Computed values

## ruthenium monosilicide (RuSi) (Pm$\bar{3}$m), Cu diffusion via vacancies, substitutional on the Si site, paired with V_Si
PBEsol on r2SCAN geometries results
remark: the same calculation in r2SCAN missed its lab check; may not be converged with the cell's size
diffusion activation energy at constant vacancy concentration: 2.54 eV